At the r2SCAN meta-GGA level, Cu migration by the vacancy mechanism in NiSi (Pnma) (on Si's site, paired with a vacancy of Si, axes b < a < c) (remark: not checked against measurements) shows a binding energy of the solute–vacancy pair (positive values mean binding) of -0.20 eV.